Within r²SCAN, Ca₂LaSbN (P4/mmm) is found to have a volume-specific absorption cross-section σ_abs/V of a small sphere in H₂O (400–700 nm) of 6.3 μm²/μm³ and a volume-specific absorption cross-section σ_abs/V of a small sphere in H₂O (700–1350 nm) of 19 μm²/μm³.

AuSc₆Se₃S₂ (C2/m) was studied in r²SCAN, where its volume-specific absorption cross-section σ_abs/V of a small sphere in H₂O (400–700 nm) equals 37 μm²/μm³ and its volume-specific absorption cross-section σ_abs/V of a small sphere in H₂O (700–1350 nm) equals 6.5 μm²/μm³.

Within r²SCAN, Ti₂PdPtZn₄ (P4̄m2) is found to have a volume-specific absorption cross-section σ_abs/V of a small sphere in H₂O (400–700 nm) of 15 μm²/μm³ and a volume-specific absorption cross-section σ_abs/V of a small sphere in H₂O (700–1350 nm) of 3.5 μm²/μm³.

Sc₂Zn₃Al₃ (Pmmm) was studied in r²SCAN, where its volume-specific absorption cross-section σ_abs/V of a small sphere in H₂O (400–700 nm) equals 15 μm²/μm³ and its volume-specific absorption cross-section σ_abs/V of a small sphere in H₂O (700–1350 nm) equals 5.8 μm²/μm³.

Hf4Al3C6 (P63/mmc) was studied in r²SCAN, where its volume-specific absorption cross-section σ_abs/V of a small sphere in H₂O (400–700 nm) equals 11 μm²/μm³ and its volume-specific absorption cross-section σ_abs/V of a small sphere in H₂O (700–1350 nm) equals 8.5 μm²/μm³.

Within r²SCAN, ZrNiAl (Pnma) is found to have a volume-specific absorption cross-section σ_abs/V of a small sphere in H₂O (400–700 nm) of 17 μm²/μm³ and a volume-specific absorption cross-section σ_abs/V of a small sphere in H₂O (700–1350 nm) of 5.7 μm²/μm³.

TaIr₂ (Cmmm) was studied in r²SCAN, where its volume-specific absorption cross-section σ_abs/V of a small sphere in H₂O (400–700 nm) equals 6.9 μm²/μm³ and its volume-specific absorption cross-section σ_abs/V of a small sphere in H₂O (700–1350 nm) equals 3.0 μm²/μm³.

Ba₂Pd₂Zn₁₅ (R3̄m) was studied in r²SCAN, where its volume-specific absorption cross-section σ_abs/V of a small sphere in H₂O (400–700 nm) equals 15 μm²/μm³ and its volume-specific absorption cross-section σ_abs/V of a small sphere in H₂O (700–1350 nm) equals 3.3 μm²/μm³.

MgRhIr₂ (Imm2) was studied in r²SCAN, where its volume-specific absorption cross-section σ_abs/V of a small sphere in H₂O (400–700 nm) equals 9.7 μm²/μm³ and its volume-specific absorption cross-section σ_abs/V of a small sphere in H₂O (700–1350 nm) equals 3.1 μm²/μm³.

Within r²SCAN, Mn₂ZnGe (P4/mmm) is found to have a volume-specific absorption cross-section σ_abs/V of a small sphere in H₂O (400–700 nm) of 13 μm²/μm³ and a volume-specific absorption cross-section σ_abs/V of a small sphere in H₂O (700–1350 nm) of 4.9 μm²/μm³.

ThMgGe₂ (I4/mmm) was studied in r²SCAN, where its volume-specific absorption cross-section σ_abs/V of a small sphere in H₂O (400–700 nm) equals 11 μm²/μm³ and its volume-specific absorption cross-section σ_abs/V of a small sphere in H₂O (700–1350 nm) equals 4.6 μm²/μm³.

Within r²SCAN, Hf₆MoPd (I4/mmm) is found to have a volume-specific absorption cross-section σ_abs/V of a small sphere in H₂O (400–700 nm) of 14 μm²/μm³ and a volume-specific absorption cross-section σ_abs/V of a small sphere in H₂O (700–1350 nm) of 5.4 μm²/μm³.

SrPdAl3 (Pnma) was studied in r²SCAN, where its volume-specific absorption cross-section σ_abs/V of a small sphere in H₂O (400–700 nm) equals 16 μm²/μm³ and its volume-specific absorption cross-section σ_abs/V of a small sphere in H₂O (700–1350 nm) equals 6.4 μm²/μm³.

Mg₂CuAu₄ (I4/mmm) was studied in r²SCAN, where its volume-specific absorption cross-section σ_abs/V of a small sphere in H₂O (400–700 nm) equals 22 μm²/μm³ and its volume-specific absorption cross-section σ_abs/V of a small sphere in H₂O (700–1350 nm) equals 2.8 μm²/μm³.

Within r²SCAN, Pd₈CuAl₂ (C2/m) is found to have a volume-specific absorption cross-section σ_abs/V of a small sphere in H₂O (400–700 nm) of 19 μm²/μm³ and a volume-specific absorption cross-section σ_abs/V of a small sphere in H₂O (700–1350 nm) of 4.5 μm²/μm³.

Within r²SCAN, MgIr4Zn2Sn (P4/mmm) is found to have a volume-specific absorption cross-section σ_abs/V of a small sphere in H₂O (400–700 nm) of 17 μm²/μm³ and a volume-specific absorption cross-section σ_abs/V of a small sphere in H₂O (700–1350 nm) of 8.5 μm²/μm³.

Within r²SCAN, Mg4Pd5Ag (P4/mmm) is found to have a volume-specific absorption cross-section σ_abs/V of a small sphere in H₂O (400–700 nm) of 27 μm²/μm³ and a volume-specific absorption cross-section σ_abs/V of a small sphere in H₂O (700–1350 nm) of 4.5 μm²/μm³.

Sc2HfIr3 (P4/mmm) was studied in r²SCAN, where its volume-specific absorption cross-section σ_abs/V of a small sphere in H₂O (400–700 nm) equals 18 μm²/μm³ and its volume-specific absorption cross-section σ_abs/V of a small sphere in H₂O (700–1350 nm) equals 4.1 μm²/μm³.

Within r²SCAN, Ac2AgOsO8 (P-1) is found to have a volume-specific absorption cross-section σ_abs/V of a small sphere in H₂O (400–700 nm) of 17 μm²/μm³ and a volume-specific absorption cross-section σ_abs/V of a small sphere in H₂O (700–1350 nm) of 4.2 μm²/μm³.

Cu4Au3 (Immm) was studied in r²SCAN, where its volume-specific absorption cross-section σ_abs/V of a small sphere in H₂O (400–700 nm) equals 29 μm²/μm³ and its volume-specific absorption cross-section σ_abs/V of a small sphere in H₂O (700–1350 nm) equals 1.7 μm²/μm³.

Within r²SCAN, Y₄PdGa₁₂ (Im3̄m) is found to have a volume-specific absorption cross-section σ_abs/V of a small sphere in H₂O (400–700 nm) of 11 μm²/μm³ and a volume-specific absorption cross-section σ_abs/V of a small sphere in H₂O (700–1350 nm) of 3.6 μm²/μm³.

Sr₂Ni₅Sn₄ (C2/m) was studied in r²SCAN, where its volume-specific absorption cross-section σ_abs/V of a small sphere in H₂O (400–700 nm) equals 24 μm²/μm³ and its volume-specific absorption cross-section σ_abs/V of a small sphere in H₂O (700–1350 nm) equals 6.8 μm²/μm³.

HfPo (P6₃/mmc) was studied in r²SCAN, where its volume-specific absorption cross-section σ_abs/V of a small sphere in H₂O (400–700 nm) equals 14 μm²/μm³ and its volume-specific absorption cross-section σ_abs/V of a small sphere in H₂O (700–1350 nm) equals 4.5 μm²/μm³.

Within r²SCAN, CuFeO (P4/nmm) is found to have a volume-specific absorption cross-section σ_abs/V of a small sphere in H₂O (400–700 nm) of 20 μm²/μm³ and a volume-specific absorption cross-section σ_abs/V of a small sphere in H₂O (700–1350 nm) of 5.4 μm²/μm³.

HfMo₃ (Immm) was studied in r²SCAN, where its volume-specific absorption cross-section σ_abs/V of a small sphere in H₂O (400–700 nm) equals 10 μm²/μm³ and its volume-specific absorption cross-section σ_abs/V of a small sphere in H₂O (700–1350 nm) equals 3.4 μm²/μm³.

Zr₃Co₂Pd (P4/mmm) was studied in r²SCAN, where its volume-specific absorption cross-section σ_abs/V of a small sphere in H₂O (400–700 nm) equals 15 μm²/μm³ and its volume-specific absorption cross-section σ_abs/V of a small sphere in H₂O (700–1350 nm) equals 6.5 μm²/μm³.

Within r²SCAN, LaIr₂Si (Cmcm) is found to have a volume-specific absorption cross-section σ_abs/V of a small sphere in H₂O (400–700 nm) of 12 μm²/μm³ and a volume-specific absorption cross-section σ_abs/V of a small sphere in H₂O (700–1350 nm) of 3.7 μm²/μm³.

Y₂Pd₂Pb (P4/mbm) was studied in r²SCAN, where its volume-specific absorption cross-section σ_abs/V of a small sphere in H₂O (400–700 nm) equals 16 μm²/μm³ and its volume-specific absorption cross-section σ_abs/V of a small sphere in H₂O (700–1350 nm) equals 6.3 μm²/μm³.

Within r²SCAN, V₈MoRu₂ (C2/m) is found to have a volume-specific absorption cross-section σ_abs/V of a small sphere in H₂O (400–700 nm) of 8.6 μm²/μm³ and a volume-specific absorption cross-section σ_abs/V of a small sphere in H₂O (700–1350 nm) of 3.6 μm²/μm³.

Within r2SCAN+rVV10, Y₃SbAs₂ (P3̄m1) is found to have a volume-specific absorption cross-section σ_abs/V of a small sphere in H₂O (400–700 nm) of 12 μm²/μm³ and a volume-specific absorption cross-section σ_abs/V of a small sphere in H₂O (700–1350 nm) of 4.9 μm²/μm³.

ZrTa₂P (Cmcm) was studied in r²SCAN, where its volume-specific absorption cross-section σ_abs/V of a small sphere in H₂O (400–700 nm) equals 12 μm²/μm³ and its volume-specific absorption cross-section σ_abs/V of a small sphere in H₂O (700–1350 nm) equals 4.4 μm²/μm³.

Within r²SCAN, Ag8BiSe6 (R-3) is found to have a volume-specific absorption cross-section σ_abs/V of a small sphere in H₂O (400–700 nm) of 8.7 μm²/μm³ and a volume-specific absorption cross-section σ_abs/V of a small sphere in H₂O (700–1350 nm) of 1.3 μm²/μm³.